Calculated properties

LDA predicts that TaMoSe3Te in P3m1 (remark: doubtful) has a mean density of states in a window of roughly ±0.4 eV centred on EF of 0.472 states/eV per atom.
PBE predicts that the point defect Hf_{Zr} (11-fold site) in Zr6CuBi2 in P-62m (5.56% Hf) has a mean density of states in a window of roughly ±0.4 eV centred on EF of 0.809 states/eV per atom.
PBEsol gives the point defect Co_{Ni} (site 1 of 2) in BaHfNi4Al6 in P6/mmm (1 in 12) a mean density of states in a window of roughly ±0.4 eV centred on EF of 0.634 states/eV per atom, a net spin magnetisation per cell of 0.001 μB, a max. atomic spin moment ms of 0.000 μB and an electron spin polarization in an energy window around EF of -1.62 %.
PBE gives Bi substituting for W in Ta3WN4 in P-6m2 (1 in 4) a mean density of states in a window of roughly ±0.4 eV centred on EF of 0.135 states/eV per atom.
PBEsol gives the point defect Sr_{i}^0 in SrAl2Si2 in P-3m1 (30-atom cell) a mean density of states in a window of roughly ±0.4 eV centred on EF of 0.201 states/eV per atom.
LDA predicts that the point defect Te_{i}^0 in TiSnS3Te in P3m1 (24-atom cell) has a mean density of states in a window of roughly ±0.4 eV centred on EF of 0.370 states/eV per atom.
PBE+D3(BJ) gives the point defect In_{Ta} in TaWS4 in P-6m2 (1 in 4) a mean density of states in a window of roughly ±0.4 eV centred on EF of 0.236 states/eV per atom.
LDA gives SnPt2Se6 in P-3m1 (remark: doubtful: it relaxed to a cell whose proportions differ from the given one's by over 8%) a mean density of states in a window of roughly ±0.4 eV centred on EF of 0.242 states/eV per atom.
r2SCAN gives SnSi2Ge3 in P3m1 a mean density of states in a window of roughly ±0.4 eV centred on EF of 0.064 states/eV per atom.
PBEsol gives the point defect Li_{Mn}^0 in LiMnAs in P4/nmm (24-atom cell) a mean density of states in a window of roughly ±0.4 eV centred on EF of 0.237 states/eV per atom, an electron spin polarization in an energy window around EF of 28.12 %, a net spin magnetisation per cell of 4.213 μB and a max. atomic spin moment ms of 3.496 μB.
PBE predicts that the point defect Co_{Ru} in Ru2Ni in P-3m1 (25% Co) has a mean density of states in a window of roughly ±0.4 eV centred on EF of 1.399 states/eV per atom, an electron spin polarization in an energy window around EF of -11.31 %, a net spin magnetisation per cell of 2.027 μB and a max. atomic spin moment ms of 1.614 μB.
PBE+D3(BJ) gives the point defect O_{i}^0 in HfTe2 (hafnium(IV) telluride) in P-3m1 (27-atom cell) a mean density of states in a window of roughly ±0.4 eV centred on EF of 0.242 states/eV per atom.